Calculated properties

When the orthorhombic Fe2GeO5(0 0 1) surface (space group Cmcm, #63) (14.2 Å film) is calculated with DFT (r2SCAN), the maximum spin magnetic moment on a single atom is 4.001 μB, the density of states within about 0.2 eV of the Fermi energy is 0.200 states/eV per atom and the spin polarisation near the Fermi level is -80.36 %.
When a neutral carbon vacancy in tetragonal CsCuC2 (cesium copper carbide) (space group P42/mmc, #131) (32-atom cell) is calculated with r2SCAN+D3(BJ)-ATM (remark: doubtful: differences from other cells or methods may come from unequal k-meshes, smearings or other settings), the maximum spin magnetic moment on a single atom is 1.073 μB.
When a neutral Al vacancy in a sheet of AlGeTe3 (40-atom cell) is calculated with hybrid DFT (HSE06), the maximum spin magnetic moment on a single atom is 0.249 μB.
We ran hybrid DFT (HSE06) on tetragonal FeInGaSe4 (iron indium gallium selenide) (space group I-4, #82) and found that its maximum spin magnetic moment on a single atom is 3.486 μB.
When vanadium replacing titanium in orthorhombic Ti2OF5 (space group Imm2, #44) (1 in 8) is calculated with DFT (PBEsol) (remark: doubtful: two programs disagree under PBEsol), the maximum spin magnetic moment on a single atom is 1.573 μB.
We ran DFT (r2SCAN) on manganese replacing titanium in layered perovskite Sr2TiO4 (1 in 5) (remark: doubtful: differences from other cells or methods may come from unequal k-meshes, smearings or other settings) and found that its maximum spin magnetic moment on a single atom is 2.588 μB.
We ran rVV10 on a sheet of MnAs2F12 (space group P-1) (1 layer) and found that its maximum spin magnetic moment on a single atom is 4.339 μB.
We ran DFT (PBEsol) on the (1 1 0) face of tetragonal Y2CoAg intermetallic (space group P4/mmm, #123) (7.1 Å film) and found that its maximum spin magnetic moment on a single atom is 0.000 μB.
We ran DFT (r2SCAN) on lead replacing lithium in orthorhombic LiMnO2 (lithium manganese oxide) (space group Fddd, #70) (1 in 8) (remark: doubtful: two programs disagree under PBEsol) and found that its maximum spin magnetic moment on a single atom is 4.333 μB.
We ran HISS on Sr2CeIrO6 (space group P21/c) and found that its maximum spin magnetic moment on a single atom is 0.559 μB.
When a film, in (100) orientation, of Ca2CuFeO3S (about 8 Å thick, with Mn for the outermost Fe) is calculated with hybrid DFT (HSE06), the maximum spin magnetic moment on a single atom is 3.993 μB.
We ran mBEEF on orthorhombic Ba4MnTaO8 (barium manganese tantalum oxide) (space group Cmmm, #65) and found that its maximum spin magnetic moment on a single atom is 3.742 μB.
We ran DFT (r2SCAN) on monoclinic RaCuB2O5 (space group C2, #5) and found that its maximum spin magnetic moment on a single atom is 0.678 μB.
When a sheet of VOF2 (space group Imm2) (2 layers) is calculated with HSE06+D3, the maximum spin magnetic moment on a single atom is 1.078 μB.
We ran optPBE-vdW on orthorhombic Na2ZnFeF6 (sodium zinc iron fluoride) (space group Amm2, #38) and found that its maximum spin magnetic moment on a single atom is 3.646 μB.
When a film, in (0001) orientation, of Ru2IrO6 (ruthenium iridium oxide) (about 8 Å thick ({111} on the underlying cubic axes), with Se for the outermost O) is calculated with hybrid DFT (HSE06), the maximum spin magnetic moment on a single atom is 1.203 μB.
We ran DFT (r2SCAN) on tantalum replacing aluminum in orthorhombic MgAl2O4 (magnesium aluminum oxide) (space group Cmcm, #63) (1 in 12) (remark: doubtful) and found that its maximum spin magnetic moment on a single atom is 0.867 μB.
When monoclinic Y2V2O7 (yttrium vanadium oxide) (space group C2/m, #12) is calculated with DFT (PBEsol), the maximum spin magnetic moment on a single atom is 0.774 μB.
When a neutral O interstitial in Ag3MnP2O8 (space group P-1) (42-atom cell) is calculated with DFT (PBEsol), the maximum spin magnetic moment on a single atom is 3.323 μB.
When monoclinic Ba2UCu2Se5 (barium uranium copper selenide) (space group C2/m, #12) is calculated with DFT (PBEsol), the maximum spin magnetic moment on a single atom is 1.893 μB.
When the (10-10) face of trigonal CdCo2F6 (cadmium cobalt fluoride) (space group P-31m, #162) (4.5 Å film) is calculated with LDA+U, the maximum spin magnetic moment on a single atom is 2.727 μB.
When a neutral hydrogen vacancy (site 1 of 4) in monoclinic ZnN2H4Te (space group P21, #4) (32-atom cell) is calculated with r2SCAN+D3(BJ)-ATM (remark: doubtful: the result may have an error that comes from the set-up or the analysis), the maximum spin magnetic moment on a single atom is 0.233 μB.
We ran HSEsol on orthorhombic V2WMoTe8 (vanadium tungsten molybdenum telluride) (space group Pmm2, #25) (remark: doubtful: the k-mesh, or the interpolation on it, may be too coarse) and found that its maximum spin magnetic moment on a single atom is 1.717 μB.
We ran DFT (r2SCAN) on rhombohedral Mg12PSe11 (space group R3m, #160) and found that its maximum spin magnetic moment on a single atom is 0.461 μB.